Calculated properties

transition-state theory on r2SCAN+rVV10 predicts that the reaction O-H* + SiH4 → O-SiH3* + H2 on a-HfO2 (6.7 OH/nm²) (1.19 nm² cell, gas at 10 Pa) (remark: not checked against measurements; one patch of a glass that a learned potential made) has a log10(A_des / s⁻¹) for the gaseous product at 250 °C of 12.7 and a log10 k_des (k_des in s⁻¹) for the gaseous product at 250 °C of 12.7.
RPBE//rev-vdW-DF2 gives the fragmentation of surface-bound Ni(CO)4 into surface-bound Ni(CO)3 and CO on NiSi(111) with Ni/Si termination and a pre-existing Si adlayer of 5.2 atoms nm⁻² (1.16 nm² cell) (remark: the barrier may be far too high, as the top wasn't joined to the reactant; no saddle, as the path falls straight to the products; the top lies below the separated reactants or products) a peak energy of the proposed pathway relative to the adsorbed products at infinite separation of 0.84 eV and a maximum energy along the proposed reaction path, relative to the gas-phase reactant of 0.64 eV.
optB88-vdW//rev-vdW-DF2 gives *CH3C(CH3)O → *CH3C(CH2)O + *H over Cu(111) (remark: the same calculation in rev-vdW-DF2 missed its lab check) a reaction barrier measured from the adsorbed reactant of 1.04 eV and a transition-state energy relative to the gas-phase reactant of 0.52 eV.
PBE0-D3(BJ) gives the gas-phase reaction GaH2(tBu) → GaH + isobutane (remark: not checked against measurements) a reaction enthalpy at 298 K of 36.1 kJ mol⁻¹ and a ΔS_rxn at 298 K and 1 bar of 115 J/(mol K).
r2SCAN+rVV10 predicts that Hf(OtBu)4 adsorbed on hydroxylated anatase TiO2(001), with 4.7 terminal OH per nm² (coverage 0.39 per nm², intact) (remark: the real surface's reconstruction is left out; at best metastable, as a reacted form is lower in r2SCAN+rVV10) has a shortest hydrogen bond donated by surface O-H groups, H···O distance of 1.64 Å, a largest Hf-O bond length change, adsorbed minus free molecule of 0.067 Å and a largest C-O bond length change, adsorbed minus free molecule of 0.048 Å.
detailed balance with unit sticking on RPBE//rev-vdW-DF2 predicts that WOCl3 on Si-terminated tetragonal WSi2(112) (remark: the same calculation in rev-vdW-DF2 missed its lab check on binding energies; the surface itself rearranges; some starts fell apart, so it may be short-lived) has a log10 k_des(200 °C) in s⁻¹ of 5.7, a log10 k_des(300 °C) in s⁻¹ of 8.1 and a log10 k_des(400 °C) in s⁻¹ of 9.7.
ωB97M(2)//PBE0-D3(BJ) gives the gas-phase reaction CoCp(CO)(OH2) → CoCp(CO) + H2O (remark: this method missed its lab check; a ground state's spin is unsure) a bond dissociation enthalpy at 298 K of 23.5 kJ mol⁻¹.
r2SCAN ΔSCF gives the Sn_Ga defect in monoclinic gallia (charge +1, on the Ga site with 6 O at 1.94 to 2.07 Å, atom: O with 2 Ga at 1.86 to 1.98 Å and 1 Sn at 2.03 Å, 2.0 Å from the defect) (remark: such values missed their lab check) an O 1s core-level shift relative to the same site in the perfect crystal of 0.74 eV, an O 1s XPS chemical shift vs. the mean of all oxygen sites in the defect-free crystal of 0.51 eV, an O 1s BE shift due to initial-state effects, relative to the same lattice site in the pristine bulk of 0.78 eV and a final-state contribution to the O 1s core-level shift relative to the same site in the perfect crystal of -0.04 eV.
RPBE on r2SCAN geometries gives amorphous Ru50Zr50 with one Ru atom replaced by W (mean over sites) (remark: not checked against measurements; a learned potential made the glass) a formation energy of the substitutional atom, bulk W and Ru references of 1.29 eV.
transition-state theory on optB88-vdW//r2SCAN+rVV10 predicts that MoCl5 adsorbed on a full inhibitor layer of pivalic acid (bound by tBuCOOH → C5H9O* + O* + ½ H2; 2.6 per nm²) on clean Mo(110) surface (1.54 nm² cell, gas at 10 Pa) (remark: not checked against measurements; it binds more strongly between the inhibitors; the adsorbed precursor is ionized, so this holds only at about one per cell; with estimated vibrations) has a log₁₀ of the equilibrium fractional surface coverage of the undissociated molecule at 400 °C, reactions excluded of -6.4.
r2SCAN + transition-state theory gives oxygen vacancy in amorphous indium–gallium–zinc oxide (In:Ga:Zn atomic ratio 2:3:1) (174-atom sample no. 6) (remark: a learned potential made the glass; not checked against measurements; a lower path may be missing) a log₁₀ Dq (cm² s⁻¹), q = +2, at 100 °C of -27.2, a log₁₀ Dq (cm² s⁻¹), q = +2, at 200 °C of -21.6, a log₁₀ Dq (cm² s⁻¹), q = +2, at 300 °C of -18.0 and a log₁₀ Dq (cm² s⁻¹), q = +2, at 400 °C of -15.4.
PBEsol predicts that Y-substituted wurtzite Al0.67Sc0.33N (16.7% cation-site substitution) ((0001) film at +3% biaxial strain, one quasi-random Al24Sc16Y8N48 cell, single domain) (remark: not checked against measurements) has an e33 of 3.11 C/m², an e31 of -0.88 C/m², an e15 of -0.07 C/m² and an effective thin-film piezoelectric coefficient e31,f of -4.00 C/m².
B2GP-PLYP-D3(BJ)//ωB97X-D3(BJ) gives the gas-phase dissociative ionization e⁻ + SnMeF → SnMe + F⁺ + 2 e⁻ (remark: not checked against measurements) a thermochemical onset at 0 K of 22.43 eV.
ωB97M-V//ωB97X-D3(BJ) gives the gas-phase dissociative electron attachment e⁻ + NiHI → NiI + H⁻ (remark: not checked against measurements) a thermochemical onset at 0 K of 1.36 eV.
PBE0-D3(BJ)/SMD//B3LYP-D4 predicts that the aqueous reaction H2O + Si(OH)3(NHSiF3) → Si(OH)3(NH2) + SiF3(OH) (undissociated molecules at 1 mol/L in pure water, no explicit solvent) (remark: checked against only a few measurements) has a free energy of reaction ΔGr (T = 25 °C) of -29.8 kJ mol⁻¹.
r2SCAN+rVV10 gives an unsupported (100) nanosheet comprising 6 cationic layers of orthorhombic Pca21-ZrO2 (polar axis c, with 2 HCl taken up on each face per 26 Å² cell) (remark: not checked against measurements; sensitive to the arrangement of H) an abs. face-to-face vacuum-level offset of 0.00 eV and a shift in bulk-based ionization potential from the bare-slab value (averaged over both surfaces) of 1.05 eV.